DFT results

crystal	space group	method	theoretical band gap [eV]
ZrGeO4	C2221	MGGAC	5.89
AlGa2InAs4	P-42m	hybrid DFT (HSE06)	1.25